Computed values

We ran G₀W₀@r2SCAN (with r2SCAN's spin-orbit coupling added) on Pb5Bi2Se8 (P-3m1) and found that its computed least direct gap by G0W0 with spin-orbit coupling is 0.46 eV and its computed excess of the least direct gap over the band gap by G0W0 with spin-orbit coupling is 0.00 eV.
When Zn3WN4 (Pmn21) is calculated with G₀W₀@r2SCAN (with r2SCAN's spin-orbit coupling added), the computed least direct gap by G0W0 with spin-orbit coupling is 4.07 eV and the computed excess of the least direct gap over the band gap by G0W0 with spin-orbit coupling is 0.25 eV.
When MgZr(BO3)2 (R-3) is calculated with G₀W₀@r2SCAN (with r2SCAN's spin-orbit coupling added), the computed least direct gap by G0W0 with spin-orbit coupling is 7.36 eV and the computed excess of the least direct gap over the band gap by G0W0 with spin-orbit coupling is 0.11 eV.
When rhombohedral BiAlO3 (R3c) is calculated with G₀W₀@r2SCAN (with r2SCAN's spin-orbit coupling added), the computed least direct gap by G0W0 with spin-orbit coupling is 3.88 eV and the computed excess of the least direct gap over the band gap by G0W0 with spin-orbit coupling is 0.12 eV.